First-principles data

Pd$_2$Cr$_3$V$_3$ (space group R32, No. 155) was studied in DFT (r2SCAN) (remark: doubtful), where its magnetization M equals 0.4 μB per atom.
Al$_2$Ga$_6$As$_7$Sb (space group Cm, No. 8) was studied in MS2 (remark: doubtful: it includes the strain energy of another functional's geometry), where its enthalpy of formation equals -0.4 eV atom⁻¹.
Neutral Va$_{Zn}$ (site 1 of 2) in Zn$_2$SrBa (space group R3m, No. 160) (28 atoms/cell) was studied in hybrid DFT (HSE06), where its density of electronic states g(E) within roughly 0.4 eV on either side of the Fermi level equals 0.833 states/eV per atom.
Within hybrid DFT (HSE06), the (110) surface of NaAlSe2 (space group I-42d) (11.7 Å film) is found to have a CBM depth below vacuum of 2.6 eV.
Within r²SCAN+SOC, neutral Va$_{Ge}$ (next to 3 Ge, 2 Si, 2 Ti and 3 V) in VTi$_3$Ge$_4$Si$_4$ (space group C2, No. 5) (36-atom cell, μ$_i$ = μ$_i$(pure element)) (remark: doubtful: it includes the strain energy of another functional's geometry) is found to have a formation energy E$_f$ of 1.5 eV.
In experiments on NbCu2NdBa2O8 (phase not stated), the ordered moment is 0.74 μB (powder, for Nd, along c, saturation moment, neutron diffraction). NbCu$_2$NdBa$_2$O$_8$ (space group P4/mmm, No. 123) was studied in BEEF-vdW, where its density of electronic states g(E) within roughly 0.4 eV on either side of the Fermi level equals 0.418 states/eV per atom, its spin polarization near the Fermi level equals 67.56 % and its maximum local spin moment equals 2.761 μ_B.
Within optPBE-vdW, neutral Pd$_{Au}$ in Bi$_4$AuPd$_2$ (space group R$\bar{3}$m, No. 166) (28 atoms/cell) is found to have a density of electronic states g(E) within roughly 0.4 eV on either side of the Fermi level of 0.468 states/eV per atom.
Within r²SCAN+D3(BJ), neutral Se$_{S}$ (next to 1 Mo and 2 Ta) in MoTaS$_2$Se$_2$ (space group Pmc2$_1$, No. 26) (24-atom cell, μ$_i$ = μ$_i$(pure element)) is found to have a formation energy E$_f$ of 0.5 eV.